DFT results

| compound | symmetry | system | functional | remark | result |
|---|---|---|---|---|---|
| PbSbS2Br | C2/m | (100) surface, 6.8 Å film | MACE-MPA-0+D3(BJ) (machine-learned potential) | - | surface energy per unit area 0.4 J m-2 |
| orthorhombic Ga2Al2N3P | No. 25 | - | GGA-PBEsol | - | DOS within ~0.4 eV of EF 0.048 states/eV per atom |
| trigonal Sn3S2Se4 | No. 156 | substitutional Cl on the Se site (Cl_{Se}) (site 4 of 4), 1 of 16 replaced | optB88-vdW | doubtful: it includes the strain energy of another functional's geometry | energy of substitution -1.1 eV |
| monoclinic Ga2Al3NP4 | No. 8 | - | GGA-PBEsol | - | lowest optical-branch frequency at the BZ center (negative for an imaginary mode) 91.12 1/cm |